Task: estimate the GGA-PBEsol result for orthorhombic Si2GeO6 (C222).
Answer: energy of formation -2.46 eV/atom

Q: What does PBE+D3(BJ) give for a two-dimensional crystal of monoclinic InBiSb2Te6 (Cm) (1 layer)?
A: The energy of formation is -0.09 eV/atom.

Task: estimate the GGA-PBEsol result for Ge5STe4 (Cm).
Answer: energy of formation -0.13 eV/atom

Q: What does GGA-PBE give for Pt2GeSi (Pmn21)?
A: The energy of formation is -0.56 eV/atom.

Task: estimate the PET-OMAD-S (machine-learned potential) result for monoclinic Ti2Zr4NbHfSi8 (Pm).
Answer: energy of formation -0.92 eV/atom

Task: estimate the DFT-LDA result for beta-zirconium monosilicide (remark: doubtful: it includes the strain energy of another functional's geometry).
Answer: energy of formation -1.03 eV/atom
Experiment gives ZrSi (phase not stated) a formation enthalpy of -154.9 kJ/mol.

Q: What does r2SCAN meta-GGA give for monoclinic AgAsO2 (C2) (remark: doubtful: it includes the strain energy of another functional's geometry)?
A: The energy of formation is -0.91 eV/atom.

Q: What does DFT-LDA give for MgO (magnesium oxide)?
A: The energy of formation is -3.16 eV/atom.
When MgO (Fm-3m) is measured, the formation enthalpy is -143.84 kcal/mol, or -3.1188 eV/atom (fcc, 298 K).

Task: estimate the GGA-PBEsol result for ScAl3O6 (P-3m1) (remark: doubtful: it includes the strain energy of another functional's geometry).
Answer: energy of formation -3.17 eV/atom

Q: What does WC give for rhombohedral In2CO (R3m) (remark: doubtful: it includes the strain energy of another functional's geometry)?
A: The energy of formation is -0.06 eV/atom.

Task: estimate the r2SCAN meta-GGA result for orthorhombic W2Mo2TaY (Imm2) (remark: doubtful: it includes the strain energy of another functional's geometry).
Answer: energy of formation 0.11 eV/atom

Q: What does r2SCAN meta-GGA give for B1 niobium monocarbide (remark: doubtful: it includes the strain energy of another functional's geometry)?
A: The energy of formation is -0.70 eV/atom.
Experimentally, it has a formation enthalpy of -140.4 kJ/mol (298 K).

Task: estimate the GGA-PBE result for monoclinic CdZn2MgO4 (Pm) (remark: doubtful: it includes the strain energy of another functional's geometry).
Answer: energy of formation -1.59 eV/atom

Q: What does GGA-PBE give for orthorhombic SnSiO4 (C222_1)?
A: The energy of formation is -2.00 eV/atom.

Task: estimate the PET-MAD-S 1.6 (machine-learned potential) result for monoclinic Ir3TeSe5 (Cm).
Answer: energy of formation -0.38 eV/atom

Task: estimate the GGA-PBEsol result for monoclinic Al4Li3NaO8 (C2).
Answer: energy of formation -2.73 eV/atom

Task: estimate the MACE-MPA-0 (machine-learned potential) result for CeTe (Pm-3m).
Answer: energy of formation -1.26 eV/atom
In the lab, CeTe (Fm-3m) shows a formation enthalpy of -336 kJ/mol (calorimetry).

Q: What does GGA-PBE give for GaAl2P3 (I-4m2)?
A: The energy of formation is -0.56 eV/atom.

Q: What does TPSS give for Pb6SeSTe4 (Cmmm) (remark: doubtful: it includes the strain energy of another functional's geometry)?
A: The energy of formation is -0.43 eV/atom.

Q: What does GGA-PBE give for In2GaAlSe4S2 (P1)?
A: The energy of formation is -0.56 eV/atom.

Task: estimate the GGA-PBEsol result for AgAu4CuSn6 (R3).
Answer: energy of formation -0.15 eV/atom

Task: estimate the GGA-PBEsol result for orthorhombic Hg4SeTe3 (Pmm2).
Answer: energy of formation -0.15 eV/atom

Q: What does MACE-MPA-0 (machine-learned potential) give for a two-dimensional crystal of monoclinic NbVSe4 (P2/m) (1 layer) (remark: doubtful: it includes the strain energy of another functional's geometry)?
A: The energy of formation is -0.73 eV/atom.

Q: What does PET-MAD-S 1.6 (machine-learned potential) give for monoclinic In4Au3AgN4I4 (C2)?
A: The energy of formation is 0.10 eV/atom.